First-principles data

Calculations on Ru substituting for Cu in stannite Cu2CdSnSe4 (I-42m) (1 in 8) with GAM (remark: doubtful) yield a net spin moment of the cell of 0.002 μB and a largest spin moment on one atom of 0.000 μB. Calculations on a (110)-oriented surface of Ti₆C₃N₂ (C2/m) (4.3 Å slab) with PET-OMat-S (machine-learned potential) yield a surface energy of 2.53 J/m². Calculations on Ca substituting for In in zinc-blende InSb (F-43m) (1 in 16) with GGA-PBEsol yield a calculated gap between filled and empty levels of 0.000 eV. With GGA-PBEsol, we obtain for the As_S defect in AgHgSBr (Pmma) (site fraction 1/8) a substitution energy of 1.20 eV. With GGA-PBEsol, we obtain for the Zn_Ga defect in InGeGaTe₃ (P3m1) (site fraction 1/4) a density of states within about 0.4 eV of the Fermi level of 0.369 states/eV per atom. Calculations on the Cu_Au defect in Fr₄AuBr₃ (Cmmm) (site fraction 1/4) with GGA-PBEsol yield a calculated widest gap near the Fermi level of 2.283 eV and a calculated gap between filled and empty levels of 2.283 eV. Calculations on a (101̄0)-oriented surface of Sc₃O (R3̄c) (4.8 Å slab) with r²SCAN yield a mean distance to the nearest neighbour of 2.113 Å, a distance between the film's outermost nuclei of 3.709 Å and a shortest distance between two atoms of 1.989 Å. Calculations on a (100) film of SrMgAg (thickness ≈ 9 Å, indices referred to the ordered cell) with LDA (VWN) yield a calculated band gap of 0.00 eV. With HSE, we obtain for the neutral V_Mo defect (next to 6 Ge and 4 Si) in WMo₂Ge₃Si₃ (Cm) (simulation box of 27 atoms) a density of states within about 0.4 eV of the Fermi level of 0.117 states/eV per atom. With HSE, we obtain for a (101̄0)-oriented surface of Ca₂Cu₄SiGe (P3̄m1) (7.1 Å slab) a density of states within about 0.2 eV of the Fermi level of 0.185 states/eV per atom. With GGA-PBEsol, we obtain for Ti substituting for Sc in ScCuZnAl (F-43m) (1 in 8) a substitution energy of 0.73 eV. Calculations on Hf₂PdSi₂ (P4/mbm) with GGA-PBEsol yield a density of states within about 0.4 eV of the Fermi level of 0.348 states/eV per atom. With GGA-PBEsol, we obtain for the neutral Alᵢ defect in Sc₆Al₂CO (Fm3̄m) (relative to the pure elements, supercell of 30 atoms) a defect formation energy of 3.59 eV. Calculations on K substituting for Sr in SrBi2O4 (C2/m) (1 in 4) with PET-OMat-S (machine-learned potential) (remark: doubtful: it includes the strain energy of another functional's geometry) yield a substitution energy of 4.61 eV. Calculations on Hf3TaRh2 (P4/mmm) with r²SCAN yield a density of states within about 0.2 eV of the Fermi level of 0.605 states/eV per atom. With GGA-PBEsol, we obtain for a (001)-oriented surface of CaCu₄P₂ (P4₂/mnm) (3.7 Å slab) a surface energy of 1.21 J/m². With r²SCAN, we obtain for the neutral Mg_Zn defect (site 1 of 4) in MgCd₂Zn₄Te₇ (R3m) (relative to the pure elements, supercell of 42 atoms) a defect formation energy of -0.99 eV. With r2SCAN+rVV10, we obtain for a (110)-oriented surface of Mg₃Ir₂Ag (P4/mmm) (11.2 Å slab) (remark: doubtful) a density of states within about 0.2 eV of the Fermi level of 0.370 states/eV per atom. Calculations on LuScC₃N₆ (R3) with r²SCAN yield a volume of 14.4 Å³ per atom. With r²SCAN, we obtain for Yb₄H₄BrCl₃ (I4mm) a volume of 17.2 Å³ per atom. Calculations on the (100) surface of CuCN2 (Cmcm) (7.4 Å film) with r²SCAN yield a surface energy of 0.80 J/m². Calculations on the Sb_Ge defect (site 2 of 2) in BaCaRh₂Ge₂ (P4mm) (site fraction 1/8) with r²SCAN yield a substitution energy of 0.05 eV. Calculations on Se substituting for Cl in Rb4AuI2Cl (P2/m) (1 in 4) with WC yield a net spin moment of the cell of 1 μB and a largest spin moment on one atom of 0.842 μB. Calculations on Si substituting for B (site 2 of 2) in InGa2B2As5 (R3m) (1 in 8) with r²SCAN yield a lattice constant a of 3.869 Å, a lattice constant c of 47.71 Å, a mean distance from the doped site to its 4 nearest neighbours of 2.467 Å and a change in volume per atom of 2.324 %.